DFT results

Formula & System & Functional & Remark & Activation enthalpy at 298 K (from separated reactants, singlet path) [kJ/mol] \\
\hline
gas-phase reaction Mo(cyclo[CH2CHCHCHCHCHCH])(CO)2 + B(OH)(OSiH3)2 → MoH(cyclo[CH2CHCHCHCHCHCH])(OB(OSiH3)2)(CO)2 & second reactant: a molecular model of boron's hydroxyl; surface modeled: silica & r²SCAN-D4//ωB97X-D3(BJ) & not checked against measurements & -17.4 \\